ωB97M-V/SMD//B3LYP-D4 gives Si–O bond scission in Si(OSiH₃)(OH)₂-OSiH₃, a molecular model of SiO₂, via acidic hydrolysis with H₃O⁺ in water (associative pathway, 4 additional explicit waters, etchant concentration 1 mol/L) (remark: this method missed its lab check; in ωB97M-V/SMD it lies below a neighboring minimum, so is no barrier from that side; probably too high, as the hydronium must stay beside the bond) a free energy of the Si–O bond-forming transition state TS1 relative to the isolated reactants at 25 °C of 69.0 kJ mol⁻¹, a Gibbs free energy change from the isolated reactants to the second transition state (hydrogen transfer) at 25 °C of 73.4 kJ mol⁻¹ and a G(TS3) − G(separated reactants) at 25 °C for Si–O bond breaking with 2 H transfers of 81.1 kJ mol⁻¹. ωB97M-V/SMD//B3LYP-D4 gives the aqueous cleavage of the Si-N bond of SiCl(OH)2-NHSiH3 (a cluster model of nitride with leftover Cl) by HF with H3PO4 (associative reaction path, 1 M etchant as a preformed complex, 3 added explicit waters) (remark: this method missed its lab check; in ωB97M-V/SMD it lies below a neighboring minimum, so is no barrier from that side) a Gibbs free energy of the first transition state (Si-O bond formation and H transfer) relative to the separated reactants at 25 °C of 39.9 kJ mol⁻¹ and a Gibbs free energy change from the isolated reactants to the second transition state (hydrogen transfer) at 25 °C of 45.9 kJ mol⁻¹. r2SCAN-D4/SMD//B3LYP-D4 gives Si–Sn bond cleavage in SiH₂(OH)-SnH₃ (a cluster model of SiGeSn) by F⁻ in aqueous solution (associative pathway, 3 additional explicit waters, etchant concentration 1 mol/L) (remark: this method missed its lab check; no saddle was found, so a constrained structure stands in for it) a free energy of the Si–F bond-forming transition state TS1 relative to the isolated reactants at 25 °C of 34.4 kJ mol⁻¹. DLPNO-CCSD(T)/CBS//B3LYP-D4 plus ωB97M-V/SMD solvation predicts that Si–O bond scission in Si(OSiH₃)F₂-OSiH₃, a molecular model of SiO₂, via acidic hydrolysis with H₃O⁺ in water (no added explicit water, 1 mol L⁻¹ etchant, associative reaction path) (remark: this method missed its lab check; with so few waters the separated reactants lie too high, so the etchant seems too reactive) has a Gibbs free energy of the first transition state (Si-O bond formation and H transfer) relative to the separated reactants at 25 °C of 107.7 kJ mol⁻¹, a Gibbs energy of the addition intermediate at 25 °C measured from the isolated reactants of 73.7 kJ mol⁻¹, a free energy of the second transition state (Si–O bond breaking and hydrogen transfer) with respect to the isolated reactants at 25 °C of 103.4 kJ mol⁻¹ and a ΔG(separated reactants → product complex) at 25 °C of 53.6 kJ mol⁻¹.